First-principles data

Q: What does BEEF-vdW give for the (101) surface of VCr2Mn3 (space group P4/mmm) (8.0 Å film)?
A: The density of states within about 0.2 eV of the Fermi energy is 1.131 states/eV per atom.

Task: estimate the PBEsol result for a (101) film of NiAu2Zn3 (about 9 Å thick (on the ordered crystal's own axes), with Pd for the outermost Au).
Answer: avg. NN distance r_NN 2.495 Å, vertical height h between the lowest and highest atoms 7.223 Å and substituent–host NN distance in the slab 2.520 Å

Task: estimate the PBEsol result for CoFe₄MnNi₂Pd₂Pt₂ (space group Pm).
Answer: average distance d_avg from Fe to the 12 nearest atoms 2.604 Å and average distance d_avg from Pt to the 12 nearest atoms 2.625 Å

Q: What does PBEsol give for Ga_Ge in Ca₃Ge₄Ru₄ (space group I4̄3m) (1/12 substitution)?
A: The substitution energy is 0.59 eV.

Q: What does vdW-DF-cx give for neutral Va_Au (next to 1 Ag and 6 Ba) in AgAu₂Ba₆Pd (space group R3) (30-atom supercell)?
A: The density of states within about 0.4 eV of the Fermi energy is 0.590 states/eV per atom.

Q: What does BEEF-vdW give for the (001) surface of TiAu2Zn2 (space group Cmcm) (4.3 Å film)?
A: The density of states within about 0.2 eV of the Fermi energy is 0.877 states/eV per atom.

Task: estimate the PBEsol+DMFT result for CuS₂Zn (space group P4̄m2).
Answer: maximum long-time d-shell magnetic moment in the paramagnetic phase 0.045 μB, largest instantaneous d-electron local moment 0.515 μB and mass enhancement m*/m 1.034

Task: estimate the LAK result for Mg4Au5Cu (space group P4/mmm) (remark: doubtful: it includes the strain energy of another functional's geometry).
Answer: enthalpy of formation -0.42 eV per atom

Q: What does r2SCAN give for Mn_Ru in Al₄Co₂NiRu (space group C2) (1/4 substitution) (remark: doubtful: the cells may be in different spin or electronic states, so their differences needn't come from the stated change)?
A: The average bond length at the dopant site (14 nearest neighbors) is 2.684 Å and the relative change in volume per atom is -0.028 %.

Task: estimate the HSE06 result for Ba₂O₂RuSe₂ (space group C2/m).
Answer: calculated band gap 1.59 eV

Task: estimate the HSE06 result for the (112̄0) surface of yttrium(II) oxide (space group R3̄m) (10.7 Å thick film) (remark: doubtful: it includes the strain energy of another functional's geometry).
Answer: surface energy σ 0.94 J/m²

Q: What does HSE06 give for neutral Va_Mg (10-fold site) in AuBi₂Mg₆ (space group P6̄2m) (27-atom supercell)?
A: The density of states within about 0.4 eV of the Fermi energy is 0.309 states/eV per atom.